PBEsol run on Ga2AlN3 [Immm] finished: longest distance from N to its first shell of neighbours = 2.119 Å
PBE run on Sc3InN4 [C2/m, No. 12], ε_[001] = +0.75%, uniaxial finished: longest distance from N to its first shell of neighbours = 2.344 Å, mean transverse strain = -0.143 %
PBE run on Sc2InAlN4 [Pmmm, No. 47], +0.75% equibiaxial strain in (001) finished: longest distance from N to its first shell of neighbours = 2.367 Å, strain normal to the (001) plane = -0.344 %
PBE run on Si9Ge3N16 [P1, No. 1], -0.5% equibiaxial strain in (100) finished: longest distance from N to its first shell of neighbours = 1.864 Å, strain normal to the (100) plane = 0.292 %
rVV10 run on B2NAs [C2/m], -2% biaxial strain in the (001) plane finished: longest distance from N to its first shell of neighbours = 1.519 Å, strain normal to the (001) plane = 0.423 %
PBE run on Hf2CN [Pmmn, No. 59], -0.8% equibiaxial strain in (100) finished: longest distance from N to its first shell of neighbours = 2.336 Å, strain normal to the (100) plane = 0.413 %
PBEsol run on Ta3CN2 [Amm2], +1% biaxial strain in the (010) plane finished: longest distance from N to its first shell of neighbours = 2.185 Å, strain normal to the (010) plane = -0.681 %
PBE run on Sc4InN5 [C2/m, No. 12], -1.6% equibiaxial strain in (001) finished: longest distance from N to its first shell of neighbours = 2.364 Å, strain normal to the (001) plane = 1.018 %